We ran r2SCAN meta-GGA on C substitution for Si at the (110) TB in MnP-type NiSi (Si-site substitution at the site of greatest compression, GB area per solute 0.68 nm²) (remark: not checked against measurements; the solute relaxes over 1 Å off that site) and found that its ΔE_seg from a substitutional site in bulk NiSi (negative = attractive) is -0.52 eV.